DFT results

* P diffusion along the Σ13 (31-40)[0001] symmetric tilt grain boundary in hcp Ru: RPBE (remark: the same calculation in r2SCAN missed its lab check) activation energy Q for diffusion parallel to [0001], incl. any defect formation 2.13 eV, activation energy Q for diffusion parallel to [5-720], incl. any defect formation 2.52 eV, minimum activation energy over directions, referenced to bulk diffusion -1.22 eV, lowest grain-boundary diffusion activation energy relative to bulk, including the segregation energy -3.31 eV
* GB diffusion of Al in the Σ5 (310)[001] symmetric tilt GB of fcc Ir: DFT-PBEsol (remark: the same calculation in r2SCAN missed its lab check) activation energy Q for diffusion parallel to [001], incl. any defect formation 2.78 eV, activation energy Q for diffusion parallel to [1-30], incl. any defect formation 2.32 eV, minimum activation energy over directions, referenced to bulk diffusion -2.13 eV, lowest grain-boundary diffusion activation energy relative to bulk, including the segregation energy -2.36 eV